rev-vdW-DF2 gives RuO4 on O-precovered (12.3 O/nm²) Ru/Si-terminated CsCl-type RuSi(110) (0.97 nm² surface supercell) (remark: the surface itself rearranges; the layer rearranges into a higher form than its reference, and a lower one may exist; an adsorbed state may be short-lived; the layer has a lower arrangement that the search missed; the search may have missed a lower arrangement of the layer; may include a further rebuilding of the surface) a shortest interfacial Ru–Si bond, adsorbate Ru to surface Si of 2.50 Å, a shortest bond between an Ru atom of the adsorbate and an Ru atom of the surface of 2.84 Å, a shortest interfacial O–Si bond, adsorbate O to surface Si of 1.63 Å, a shortest interfacial O–Ru bond, adsorbate O to surface Ru of 2.09 Å and a longest Ru-O bond length in the adsorbate of 2.37 Å.